Calculated properties

An O atom (bonded to 1 In and 3 Zn; 3.59 Å from the defect) at an O vacancy (charge +2; the missing O was bonded to 1 In, 1 Ga and 1 Zn; nearest metals Zn at 2.7 Å, Zn at 2.7 Å, Ga at 2.8 Å, In at 3.1 Å and Ga at 3.6 Å) in amorphous In-Ga-Zn oxide (In:Ga:Zn = 2:1:2) was studied in DFT-r2SCAN (remark: not checked against measurements; a learned potential made the glass; includes a lasting rearrangement of the glass; without the cell's charged background, about 0.2 eV higher per unit of positive charge; with the core hole its sign may differ), where its initial-state O 1s binding-energy shift (relative to its element's mean in the defect-free film) equals 0.07 eV and its initial-state O 1s binding-energy shift (relative to the same atom without the defect) equals -0.04 eV.
An O atom (neighbours Ga at 1.86 Å (which has 4 O), Ga at 1.86 Å (4 O), Ga at 1.90 Å (4 O)) in amorphous Ga-Zn oxide (Ga:Zn = 5:1) (defect-free, quenched sample 7) was studied in DFT-r2SCAN (remark: not checked against measurements; a learned potential made the glass), where its initial-state O 1s binding-energy shift (relative to its element's mean in the defect-free film) equals 0.11 eV.